hexachlorobenzene in P2_1/c, monoclinic
functional: DD-PBE0
calculated smallest direct gap: 6.115 eV

SnSi5C6 in R3, rhombohedral, -2% uniaxial strain along [0001]
functional: GFN1-xTB (tight binding)
volume: 11.4 Å³ per atom